DFT results

According to HSE06-D3(BJ) on r2SCAN+rVV10 geometries, a bilayer of WSiGeN4 (N-Si-N-W-N-Ge-N from the bottom) on WSi2N4 in AbBcBbA BcCaCcB stacking (sites lettered from the bottom, anions in capitals, strained to a common lattice) (remark: not checked against measurements) has a potential step (top vacuum minus bottom vacuum) of -419.6 mV. At the HSE06-D3(BJ) on r2SCAN+rVV10 geometries level, a ZrSSe (Se-Zr-S from the bottom) on ZrSe2 bilayer in AbC CbA stacking (stacking listed bottom to top, anions in uppercase, layers strained to a common in-plane lattice constant) (remark: not checked against measurements) shows a potential step (top vacuum minus bottom vacuum) of 87.6 mV. At the HSE06-D3(BJ) on r2SCAN+rVV10 geometries level, a ZrSSe (S-Zr-Se from the bottom) on GaSe bilayer in AbbA BaC stacking (stacking listed bottom to top, anions in uppercase, layers strained to a common in-plane lattice constant) (remark: not checked against measurements) shows a potential step (top vacuum minus bottom vacuum) of -88.1 mV. According to optB86b-vdW, a parallel bilayer of GaSe-type InS on ZrSe2 in AbC CaaC stacking (sites lettered from the bottom, anions in capitals, strained to a common lattice) (remark: not checked against measurements) has a potential step (top vacuum minus bottom vacuum) of 76.7 mV. According to optB86b-vdW, a two-layer PtSSe on PtSe2 heterostructure in the AbC CaB stacking, with Se-Pt-S sequence from the bottom in the top layer (stacking listed bottom to top, anions in uppercase, layers strained to a common in-plane lattice constant) (remark: not checked against measurements) has a potential step (top vacuum minus bottom vacuum) of -706.0 mV. At the HSE06-D3(BJ) on r2SCAN+rVV10 geometries level, a bilayer of PtSSe (Se-Pt-S from the bottom) on H-MoTe2 in AbA BaC stacking (stacking listed bottom to top, anions in uppercase, layers strained to a common in-plane lattice constant) (remark: not checked against measurements) shows a potential step (top vacuum minus bottom vacuum) of -845.5 mV. At the HSE06-D3(BJ) on r2SCAN+rVV10 geometries level, a SnSSe (S-Sn-Se from the bottom) on PtSe2 bilayer midway between AbC AbC and AbC BcA stacking (stacking listed bottom to top, anions in uppercase, layers strained to a common in-plane lattice constant) (remark: not checked against measurements) shows a potential step (top vacuum minus bottom vacuum) of 345.2 mV. At the optB86b-vdW level, a bilayer of GaSe-type GaInS2 (S-Ga-In-S from the bottom) on SnSe2 midway between AbC AccA and AbC BaaB stacking (stacking listed bottom to top, anions in uppercase, layers strained to a common in-plane lattice constant) (remark: not checked against measurements) shows a potential step (top vacuum minus bottom vacuum) of -271.8 mV. According to rev-vdW-DF2, a bilayer of GaSe-type GaInSe2 (Se-Ga-In-Se from the bottom) on ZrSe2 in AbC AbbA stacking (sites lettered from the bottom, anions in capitals, strained to a common lattice) (remark: not checked against measurements) has a potential step (top vacuum minus bottom vacuum) of -206.3 mV, a frequency of the shearing vibration between rigid layers of 16.5 cm-1 and a rigid-layer breathing mode frequency of 28.6 cm-1. According to optB86b-vdW, an antiparallel bilayer of CdI2-type ZnBr2 on SnSe2 midway between AbC AcB and AbC BaC stacking (stacking listed bottom to top, anions in uppercase, layers strained to a common in-plane lattice constant) (remark: not checked against measurements) has a potential step (top vacuum minus bottom vacuum) of 101.5 mV. At the optB86b-vdW level, a bilayer of H-WSTe (S-W-Te from the bottom) in AbA BcB stacking (sites lettered from the bottom, anions in capitals) (remark: not checked against measurements; rough, as the gap is nearly or fully closed) shows a potential step (top vacuum minus bottom vacuum) of 2542.3 mV, a frequency of the shearing vibration between rigid layers of 16.7 cm-1 and a rigid-layer breathing mode frequency of 25.8 cm-1. According to rev-vdW-DF2, a bilayer of ZrSSe (Se-Zr-S from the bottom) on ZrS2 in AbC CaB stacking (sites lettered from the bottom, anions in capitals, strained to a common lattice) (remark: not checked against measurements) has a potential step (top vacuum minus bottom vacuum) of 69.8 mV. According to rev-vdW-DF2, a bilayer of H-WSeTe (Se-W-Te from the bottom) midway between AbA BaB and AbA CbC stacking (bottom-up stacking notation, uppercase anions) (remark: not checked against measurements) has a potential step (top vacuum minus bottom vacuum) of 1247.0 mV. According to optB86b-vdW, an antiparallel bilayer of H-WTe2 on ZrS2 in AbC CbC stacking (stacking listed bottom to top, anions in uppercase, layers strained to a common in-plane lattice constant) (remark: not checked against measurements; rough, as the gap is nearly or fully closed) has a potential step (top vacuum minus bottom vacuum) of 636.0 mV. At the HSE06-D3(BJ) on r2SCAN+rVV10 geometries level, an antiparallel bilayer of CdI2-type ZnBr2 on PtSe2 midway between AbC AcB and AbC BaC stacking (stacking listed bottom to top, anions in uppercase, layers strained to a common in-plane lattice constant) (remark: not checked against measurements) shows a potential step (top vacuum minus bottom vacuum) of 132.9 mV. At the HSE06-D3(BJ) on r2SCAN+rVV10 geometries level, a bilayer of BiTeBr (Te-Bi-Br from the bottom) in AbC BaC stacking (sites lettered from the bottom, anions in capitals) (remark: not checked against measurements) shows a potential step (top vacuum minus bottom vacuum) of -1709.8 mV. According to rev-vdW-DF2, a bilayer of α-In2Se3-type Al2Se3 (fourfold side down) in AbBcA CbBaC stacking (bottom-up stacking notation, uppercase anions) (remark: not checked against measurements; rough, as the gap is nearly or fully closed) has a potential step (top vacuum minus bottom vacuum) of -3295.7 mV, a frequency of the shearing vibration between rigid layers of 13.3 cm-1 and a rigid-layer breathing mode frequency of 26.0 cm-1. At the rev-vdW-DF2 level, antiparallel bilayer MgI2 with AbC AcB stacking (bottom-up stacking notation, uppercase anions) (remark: not checked against measurements) shows a potential step (top vacuum minus bottom vacuum) of 8.2 mV, a frequency of the shearing vibration between rigid layers of 12.7 cm-1, a rigid-layer breathing mode frequency of 25.9 cm-1 and a site-averaged interlayer electrostatic potential difference φ_upper − φ_lower of 7.2 mV. At the rev-vdW-DF2 level, a monolayer of MgBr2 stacked on an identically oriented ZrSe2 monolayer in the AbC BcA arrangement (stacking listed bottom to top, anions in uppercase, layers strained to a common in-plane lattice constant) (remark: not checked against measurements) shows a potential step (top vacuum minus bottom vacuum) of 87.1 mV, a frequency of the shearing vibration between rigid layers of 12.0 cm-1 and a rigid-layer breathing mode frequency of 31.0 cm-1. At the rev-vdW-DF2 level, a bilayer of boron phosphide on WSSe (S-W-Se from the bottom) midway between AbA Bc and AbA Ca stacking (stacking listed bottom to top, anions in uppercase, layers strained to a common in-plane lattice constant) (remark: not checked against measurements) shows a potential step (top vacuum minus bottom vacuum) of 824.2 mV. At the HSE06-D3(BJ) on r2SCAN+rVV10 geometries level, the MoSSe/MoSSe bilayer (AbA BcB, bottom layer S-Mo-Se, top layer Se-Mo-S, both read upward) (vertical pressure P_z = 4 GPa, site labels in bottom-up order, uppercase anions) (remark: not checked against measurements) shows a potential step (top vacuum minus bottom vacuum) of -76.4 mV. At the HSE06-D3(BJ) on r2SCAN+rVV10 geometries level, a parallel bilayer of CdI2-type ZnBr2 on ZrSe2 in AbC CaB stacking (stacking listed bottom to top, anions in uppercase, layers strained to a common in-plane lattice constant) (remark: not checked against measurements) shows a potential step (top vacuum minus bottom vacuum) of 84.7 mV. According to HSE06-D3(BJ) on r2SCAN+rVV10 geometries, a bilayer of ZrSSe (Se-Zr-S from the bottom) on SnSe2 in AbC BcA stacking (sites lettered from the bottom, anions in capitals, strained to a common lattice) (remark: not checked against measurements) has a potential step (top vacuum minus bottom vacuum) of 127.4 mV. According to optB86b-vdW, the SnSSe-on-SnS2 bilayer, AbC BcA stacked, with the SnSSe layer ordered S-Sn-Se upward (stacking listed bottom to top, anions in uppercase, layers strained to a common in-plane lattice constant) (remark: not checked against measurements) has a potential step (top vacuum minus bottom vacuum) of 332.5 mV, a frequency of the shearing vibration between rigid layers of 15.9 cm-1 and a rigid-layer breathing mode frequency of 30.7 cm-1.